Computed values

compound	case	theory	remark	energy change on reactive adsorption of the gas-phase molecule (negative if exothermic) [eV]
adsorbed ClF3 on the Si0.5Ge0.5(100)-2×1 surface with singly Cl-terminated dimers (one Cl per dimer atom)	coverage 0.82 per nm², reacted: split into Cl (on Si) and 3 × F (on Si), 3 Cl-F bonds opened	RPBE-D3//r2SCAN+rVV10	not checked against measurements; one random arrangement of the alloy; other products may be lower	-9.40
GaMe3 adsorbed on GaN(0001), with three Cl for every four top Ga atoms	coverage 0.95 per nm², reacted: split into GaC2H6Cl (with Cl from the surface, unbound) and CH3 (on Ga), 1 Ga-C bond opened	r2SCAN+rVV10	not checked against measurements; the slab has an unscreened polarization field; other products may be lower	-0.85
TaCl5 adsorbed on bare wurtzite-phase ZnO(10-10)	coverage 0.75 per nm², reacted: split into TaCl3 (on O and Zn) and 2 × Cl (on Zn), 2 Ta-Cl bonds opened	RPBE-D3//r2SCAN+rVV10	not checked against measurements; other products may be lower	-3.59
SiH(NMe2)3 adsorbed on bare monoclinic HfO2(001)	coverage 0.95 per nm², reacted: split into SiC4H13N2 (on Hf and O) and C2H6N (on Hf), 1 Si-N bond opened	HSE06-D3//r2SCAN+rVV10	not checked against measurements; the surface is metastable, as it has a lower form; other products may be lower	-3.58